{"compound": "Cd2Si2Sb3P", "space_group": "C2", "system": "(101) surface", "method": "DFT-r2SCAN", "ionization potential [eV]": 4.98}
{"compound": "epsilon-InSe", "space_group": "#187", "method": "r²SCAN+rVV10", "density [g/cm³]": 5.47, "energy above competing phases [meV/atom]": -42, "cohesive energy [eV/atom]": 3.33, "expt.": "InSe (phase not stated): density 5.55 g/cm³"}
{"compound": "ScSiO₃", "space_group": "#162", "method": "DFT-r2SCAN", "density [g/cm³]": 3.10, "energy above competing phases [meV/atom]": 165, "cohesive energy [eV/atom]": 6.60}
{"compound": "Sr₁₁(CN₂)₂N₆", "space_group": "#136", "method": "DFT-HSE06", "net moment [μB per atom]": 0.00}
{"compound": "Ba2CdGe2O7", "space_group": "P-421m", "method": "r²SCAN+rVV10", "density-of-states mass of the electrons [mₑ]": 0.40, "density-of-states mass of the holes [mₑ]": 3.87, "electrons' least distance to the next band, among the states near their edge [eV]": 2.00, "electron mass in the lightest direction [mₑ]": 0.38, "electron mass in the heaviest direction [mₑ]": 0.45, "distance from the electrons' edge to the other spin's [eV]": 0.00}
{"compound": "NaLiBi intermetallic", "space_group": "#189", "method": "r²SCAN+rVV10", "volume [Å³ per atom]": 24.6}
{"compound": "ScZr₂Ga₂ intermetallic", "space_group": "#127", "system": "(111) surface", "method": "DFT-r2SCAN", "work function [eV]": 3.97}
{"compound": "lithium niobium vanadium oxide (Li₂₄Nb₇VO₃₂)", "space_group": "#160", "method": "DFT-r2SCAN", "density [g/cm³]": 3.92, "energy above competing phases [meV/atom]": 11, "cohesive energy [eV/atom]": 5.40}
{"compound": "AgInTeS", "space_group": "I212121", "method": "DFT-HSE06", "calculated least direct gap [eV]": 1.16, "calculated band gap with spin-orbit coupling [eV]": 1.01, "density [g/cm³]": 5.44, "energy above competing phases [meV/atom]": 32}
{"compound": "K2(BF4)F2", "space_group": "Cm", "method": "DFT-HSE06", "calculated least direct gap [eV]": 4.69}
{"compound": "Lu3AlO6", "space_group": "R-3", "method": "DFT-r2SCAN", "density [g/cm³]": 8.64, "energy above competing phases [meV/atom]": 37, "cohesive energy [eV/atom]": 7.02}
{"compound": "strontium hafnium titanium oxide (Sr₂₃Hf₄TiO₃₂)", "space_group": "#65", "method": "r²SCAN0", "volume [Å³ per atom]": 16.9}
{"compound": "Y4GeS3", "space_group": "R-3m", "method": "DFT-r2SCAN", "volume [Å³ per atom]": 22.4}
{"compound": "gadolinium palladium silicide (GdPd₂Si₂)", "space_group": "#139", "method": "DFT-r2SCAN", "largest atomic moment [μB]": 7.11, "magnetisation [T]": 0.00, "size of the spin polarisation at Fermi level [%]": 0.00, "lead of parallel spins over the best other order [meV per magnetic atom]": -12}
{"compound": "ScSbTe₃", "space_group": "#160", "method": "r²SCAN+rVV10", "density [g/cm³]": 5.83, "energy above competing phases [meV/atom]": 17, "cohesive energy [eV/atom]": 3.65}
{"compound": "La₄Sb₂O(112) surface", "space_group": "#139", "method": "r²SCAN+rVV10", "surface energy [J/m²]": 0.85}